Calculated properties

We ran OFR2 on CdPbSe$_{2}$ (Pmc2$_{1}$, orthorhombic) and found that its calculated minimum direct band gap is 1.805 eV.
We ran r²SCAN on InTa$_{3}$ (P4/mmm, tetragonal) and found that its lowest Γ-point phonon frequency excluding acoustic modes (imaginary reported as negative) is 110.9 cm-1.
We ran PBEsol on YLa$_{3}$As$_{4}$ (Cmmm, orthorhombic) and found that its enthalpy of formation is -1.5 eV per atom.
When InGaAl2P2Sb2 (P2) (+2.4% biaxial strain in the (001) plane, other dimensions held) is calculated with HSE06, the calculated minimum direct band gap is 0.783 eV, the strain energy per atom is 12.96 meV atom⁻¹ and the average in-plane stress (tensile positive) is 3.185 GPa.
We ran PBEsol on nickel monogermanide (P4/nmm, tetragonal) and found that its lowest Γ-point phonon frequency excluding acoustic modes (imaginary reported as negative) is 123.7 cm-1.
We ran HSE06 on Lu4N3 (I4/mmm) (on the lattice of Y4N3) and found that its calculated E$_{gap}$ is 0.0 eV.
When RuLiF$_{6}$ (P312, trigonal) (+2.4% isotropic strain within the (0001) plane) is calculated with r²SCAN (remark: without LO-TO splitting), the ω$_{max}$(Γ) is 650 cm-1.
When WHfO$_{4}$ (I4$_{1}$md, tetragonal) is calculated with vdW-DF-C09, the density of states within about 0.4 eV of the Fermi energy is 0.373 states/eV per atom.
When LiRbF$_{2}$ (Cmcm, orthorhombic) is calculated with PBEsol, the enthalpy of formation is -2.8 eV per atom.
When Zn$_{3}$SrBa$_{2}$O$_{6}$ (C2, monoclinic) is calculated with SCAN+rVV10, the electron band mass is 0.38 m_e.
We ran PBEsol on Al5P2Sb2As (P1) and found that its mean clamped-ion dielectric constant is 10.33 and its n$_{avg}$ (long-wavelength limit, mean over directions) is 3.214.
We ran r²SCAN on HfIrGa5 (P4/mmm) and found that its density ρ is 10.13 g/cc, its average distance from each atom to its closest neighbor is 2.617 Å, its length of lattice vector a is 4.219 Å, its c-axis length is 6.627 Å and its average distance from the Hf site to its 14 nearest neighbors is 2.963 Å.
When Ag$_{3}$CuTi$_{2}$ (P-6m2, hexagonal) is calculated with r²SCAN (remark: without LO-TO splitting), the ω$_{max}$(Γ) is 221 cm-1.
We ran PBEsol on BeMg3S4 (Cm) and found that its mean clamped-ion dielectric constant is 4.474 and its n$_{avg}$ (long-wavelength limit, mean over directions) is 2.115.
We ran PET-OMAD-S (machine-learned potential) on SnGe$_{3}$C$_{2}$ (P3m1, trigonal) and found that its bulk modulus is 102 GPa.
We ran SG4 on barium aluminum sulfide (I422, tetragonal) and found that its lowest Γ-point phonon frequency excluding acoustic modes (imaginary reported as negative) is 44.91 cm-1, its mean clamped-ion dielectric constant is 4.661, its n$_{avg}$ (long-wavelength limit, mean over directions) is 2.159 and its Δn (n$_{e}$ − n$_{o}$) is 0.087.
When ZnMgO$_{2}$ (P4/nmm, tetragonal) (under uniaxial strain of +3% in the [100] direction) is calculated with revM11, the calculated E$_{gap}$ is 9.9 eV. Experimentally, Mg0.5Zn0.5O (alloy) has a band gap of 4.5 eV (film).
When Cu$_{2}$TaTiGe$_{4}$ (P4mm, tetragonal) is calculated with PBEsol, the atomic volume is 15 Å³ per atom.
We ran PBEsol on Ni$_{5}$Pt (P4/mmm, tetragonal) (in the unit cell of CoNi$_{5}$) and found that its net magnetization is 0.5 Bohr magnetons per atom.
When TiZrSn2Sb2 (P4mm) is calculated with PBEsol, the lowest Γ-point phonon frequency excluding acoustic modes (imaginary reported as negative) is 75.04 cm-1.
When ScZn2 (Fd-3m) is calculated with PBEsol, the bulk modulus is 93 GPa.
When Ge4SeTe3 (Cmmm) is calculated with PBEsol, the bulk modulus is 58 GPa.
We ran vdW-DF3-opt2 on Hg2Zn4S3Se3 (P3m1) (+1% uniaxial strain along [0001]) and found that its strain energy per atom is 0.515 meV atom⁻¹ and its axial stress under uniaxial loading (tensile positive) is 0.867 GPa.
When TiVCN (R3m, rhombohedral) (at 2.5 GPa) is calculated with HSE06, the atomic volume is 9 Å³ per atom.
When CuNiRuTa (Pmmm, orthorhombic) is calculated with r²SCAN, the enthalpy of formation is -0.2 eV per atom.
We ran HISS on MgY2Cu (P4/mmm) (remark: without LO-TO splitting) and found that its ω$_{max}$(Γ) is 227 cm-1.
We ran MACE-MPA-0 (machine-learned potential) on CdTiSeO6 (P312) and found that its lowest Γ-point phonon frequency excluding acoustic modes (imaginary reported as negative) is 105.2 cm-1.
When AlB2-type yttrium diboride (P6/mmm, hexagonal) is calculated with r2SCAN+SOC, the product of resistivity and electron mean free path along the c direction is 14.96 10⁻¹⁶ Ω m².
We ran r²SCAN on SrMgAuAg (R3m) and found that its density of states within about 0.2 eV of the Fermi energy is 0.442 states/eV per atom, its mean Fermi velocity ⟨v$_{F}$⟩ is 7.492 10⁵ m/s, its free-carrier plasma energy averaged over all directions is 5.668 eV, its unscreened plasma energy in the basal plane is 6.340 eV, its c-axis unscreened plasma energy is 3.996 eV and its ⟨ρλ⟩ (orientational average) is 13.45 10⁻¹⁶ Ω m².
When Ga$_{2}$AlCa (Cmcm, orthorhombic) is calculated with WC, the density of states within about 0.2 eV of the Fermi energy is 0.384 states/eV per atom.
We ran GAM on GaAl$_{2}$Co$_{2}$Si (Imma, orthorhombic) and found that its atomic volume is 13 Å³ per atom.
When InKO$_{2}$ (P6$_{3}$/mmc, hexagonal) (+2% isotropic strain within the (11-20) plane) is calculated with HSE06, the lowest Γ-point phonon frequency excluding acoustic modes (imaginary reported as negative) is 46.44 cm-1.